Simulation summary

Task: estimate the r²SCAN+SOC result for a substitutional Al impurity at the Ga site (8-fold site) in Ga3RhCa (I4mm, #107) (1 in 15).
Answer: density of states within about 0.4 eV of the Fermi energy 0.447 states/eV per atom